Calculated properties

Within rev-vdW-DF2, CTe2 (P-3m1) (remark: doubtful: it includes the strain energy of another functional's geometry) is found to have a ΔE (vs. Ibam phase) of 177.0 meV per atom.